[PET-OMat-S (machine-learned potential)] HfCuSn (F-43m): bulk modulus B0 = 103 GPa
[hybrid DFT (HSE06)] Sc3SeS2 (Immm): bulk modulus B0 = 101 GPa
[DFT (PBEsol)] FeAu7 (Fm-3m) (remark: not the ground state): bulk modulus B0 = 170 GPa
[PET-MAD-S 1.6 (machine-learned potential)] Ba2AuO2Cl (R-3m): bulk modulus B0 = 44 GPa
[MACE-MPA-0 (machine-learned potential)] Hf4AgZn (P4/mmm): bulk modulus B0 = 117 GPa
[PET-OMAD-S (machine-learned potential)] CaPtBN (P4/nmm): bulk modulus B0 = 147 GPa
[hybrid DFT (HSE06)] TaOsRh2 (P4/mmm) (remark: doubtful: differences from other cells or methods may come from unequal k-meshes, smearings or other settings): bulk modulus B0 = 322 GPa
[rVV10] TiSb2O6F2 (P-3): bulk modulus B0 = 28 GPa
[DFT (r2SCAN)] MgLa3Y2 (P4/mmm) (remark: doubtful: it relaxed to a cell whose proportions differ from the given one's by over 8%): bulk modulus B0 = 32 GPa
[PET-OMAD-S (machine-learned potential)] SrAuO2 (C2/m): bulk modulus B0 = 89 GPa
[PET-OMat-S (machine-learned potential)] copper germanium telluride (Cu2GeTe3) (P31m): bulk modulus B0 = 47 GPa
[DFT (PBEsol)] MgGaAlS2Te2 (P1): bulk modulus B0 = 34 GPa
[PET-OMat-S (machine-learned potential)] BaLa2Ag3 (P4/mmm): bulk modulus B0 = 36 GPa
[PET-OMat-S (machine-learned potential)] Sr3CdIn2 (P4/mmm): bulk modulus B0 = 27 GPa
[MACE-MPA-0 (machine-learned potential)] CaB2SiO6 (R-3): bulk modulus B0 = 142 GPa
[DFT (PBEsol)] TiNbN2 (Pmm2): bulk modulus B0 = 301 GPa
[PET-OMat-S (machine-learned potential)] Cu3Ti (Fm-3m): bulk modulus B0 = 138 GPa
[DFT (PBEsol)] GaAlSe2 (Pnma): bulk modulus B0 = 36 GPa
[PET-OMAD-S (machine-learned potential)] LiMgIrSn (F-43m): bulk modulus B0 = 104 GPa
[PET-OMat-S (machine-learned potential)] Cd2HgZn3Se6 (P3m1): bulk modulus B0 = 48 GPa
[hybrid DFT (HSE06)] TaMoNiPt (Pmmm): bulk modulus B0 = 263 GPa
[PET-MAD-S 1.6 (machine-learned potential)] CaYGaSi (Amm2): bulk modulus B0 = 60 GPa
[SevenNet-l3i5 (machine-learned potential)] LiSrSb (P-6m2): bulk modulus B0 = 33 GPa
[DFT (PBEsol)] RbCdSb (P63/mmc): bulk modulus B0 = 23 GPa
[DFT (r2SCAN)] MgHfAg2 (Fm-3m): bulk modulus B0 = 107 GPa
[DFT (r2SCAN)] MnCo2Al3 (P4/mmm) (remark: doubtful): bulk modulus B0 = 125 GPa
[hybrid DFT (HSE06)] HfTaNbAu (F-43m): bulk modulus B0 = 176 GPa
[DFT (PBEsol)] RbPdO6Br (P312): bulk modulus B0 = 58 GPa
[PET-OMat-S (machine-learned potential)] Ba3SrAg4P2As2 (Cm): bulk modulus B0 = 48 GPa
[HISS] Sr2NiAuP2 (P-6m2): bulk modulus B0 = 78 GPa
[HSE06+D3(BJ)] TiNbSe4 (P-3m1): bulk modulus B0 = 53 GPa
[PET-OMat-S (machine-learned potential)] TaNbGe (I4mm): bulk modulus B0 = 173 GPa